Calculated properties

Mn3Ir in I4/mmm, (001)-plane biaxial strain: +2.4% | GGA-PBEsol | calculated band gap: 0.00 eV; vs observed: unstrained Mn3Ir (L12 (AuCu3 type), Pm-3m): band gap 0 eV (metallic, no gap)
Zn3P2O8 in P-1, uniaxial strain ε = -0.75% along [010] | HSE | average electron effective mass: 0.44 m0
C4N4O4Ge in P21/c | PET-MAD-S 1.6+D3(BJ) (machine-learned potential) | cell volume per atom: 14.0 A^3/atom
RbKAgSb in P-6m2 | SevenNet-l3i5 (machine-learned potential) | elastic modulus C44: 11.18 GPa | Hill-averaged Poisson ratio: 0.326 | polycrystalline longitudinal elastic wave velocity v_l: 2.615 km s⁻¹ | S-wave velocity of the polycrystalline material: 1.328 km s⁻¹ | Debye temperature Θ_D from the average sound velocity: 135.4 K